First-principles data

Al2SiO5/GaN(0001) interface with a nearby oxygen vacancy, 4.0 Å into the amorphous Al2SiO5 from interface 1, the Ga face, (0001), of GaN against Al2SiO5, at a site bonded to 2 Al + 1 Si, Fermi level at the VBM of GaN, against O2 molecules | r²SCAN (remark: one site in one model; a nearby site is lower; a lower state of another sort isn't counted; includes a wider rearrangement of the stack; not checked against measurements) | E^f (q = +1): 4.59 eV
(CH3)2NNH2 adsorbed on Mo(110) already carrying 2.9 (CH3)3CN adsorbates per square nanometre, 1.75 nm² surface supercell | rev-vdW-DF2 (remark: this method missed its lab check on clean surfaces) | adsorption energy E_ads (negative = bound): -0.50 eV